## the reaction SiClCH3* → CH3* + SiCl* on Si-terminated HfSi(210) (axes b < c < a)
RPBE//rev-vdW-DF2 results
remark: not checked against measurements
energy of reaction with all species adsorbed separately: 1.06 eV